When a P-site vacancy close to the Al2O3/InP(001) interface (In-terminated substrate) (7.9 Å into the InP from interface 2, the lower cation-terminated (001) face of InP against Al2O3, at a site bonded to 4 In) is calculated with hybrid DFT (HSE06) (remark: one site in one model; this method missed its lab check), the isotropic 115In hyperfine splitting constant of the atom bearing the most spin density, in the 0 charge state is 3203.3 MHz. We ran LAK on r2SCAN geometries on an O atom (bonded to 3 Ga at 1.83 to 1.89 Å) in amorphous In-Ga-Zn oxide (In:Ga:Zn = 3:2:1) (defect-free, quenched sample 5) (remark: such values missed their lab check; a learned potential made the glass) and found that its nuclear quadrupole coupling constant C_Q of ¹⁷O is 4.82 MHz. We ran RPBE//rev-vdW-DF2 on the reaction Al(CH3CH(CH2)CH3)3* → Al(CH3CH(CH2)CH3)2* + CH3CH(CH2)CH3* on Al-terminated RuAl(100) precovered with 2.5 (Cp) per nm² (1.61 nm² cell) and found that its E_TS relative to the gas-phase reactant is 2.44 eV. We ran r2SCAN molecular dynamics on the recoil ejection of Ti from the surface of initially bare TiN(100), then modified (N replaced by 2 O: 8.4 per nm²) (kick along the outward normal to the Ti atom, which has 4 Ti-O bonds to the surface and lies 0.61 Å below the highest atom, 0.71 nm² cell at 0 K, one trajectory after a recoil of 15.6 eV) and found that its pull-back force on Ti at 64.12 fs is 1.81 eV/Å, its pull-back force on Ti at 80.74 fs is 1.27 eV/Å, its pull-back force on Ti at 97.58 fs is 0.67 eV/Å, its pull-back force on Ti at 120.04 fs is 0.59 eV/Å, its pull-back force on Ti at 142.49 fs is 0.41 eV/Å and its pull-back force on Ti at 167.75 fs is 0.21 eV/Å. When the gas-phase abstraction SiH(N(CH3)2)3 + F → SiH(N(CH2)(CH3))(N(CH3)2)2 + HF is calculated with ωB97X-D3(BJ), the distance between the C and H atoms of the reacting bond in the first reactant is 1.10 Å, the C-H Mayer BO (reacting bond, reactant 1) is 0.95 and the Hirshfeld atomic charge of the carbon at the reaction centre in the first reactant is -0.06 e. When one Re atom on free-standing monolayer InSe with one Se vacancy in the upper face (where it lands from below) is calculated with r2SCAN+rVV10 (remark: this method missed its lab check), the out-of-plane position relative to the sheet centre plane is -2.89 Å. We ran LAK on r2SCAN geometries on an In atom (bonded to 5 O at 2.08 to 2.20 Å) in In-Ga-O in the amorphous phase (In:Ga at. ratio 1:1) (defect-free, melt-quenched sample 6) (remark: such values missed their lab check, which had only other elements; a learned potential made the glass) and found that its C_Q(¹¹⁵In) is -125 MHz. We ran transition-state theory on r2SCAN+rVV10 on the reaction Zn-O-H* + ZnEt2 → Zn-O-ZnEt* + C2H6 (next cycle's ligand exchange; following O-H* + ZnMe2 → O-ZnMe* + CH4 and then O-ZnMe* + H2O → O-Zn(OH)* + CH4; the grafted Zn is bonded to one O and one OH of the surface) on α-cristobalite SiO2(101) with a single-silanol surface concentration of 4.9 × 10¹⁴ cm⁻² (simulation cell of area 1.63 nm²) (remark: this method missed its lab check on barriers; a barrierless path may exist; the reference surface relaxed to a lower form) and found that its log10 k for the surface reaction of the adsorbed reactant (k in s⁻¹, 300 °C) is 3.9 and its log10 k for the surface reaction of the adsorbed reactant (k in s⁻¹, 400 °C) is 5.2.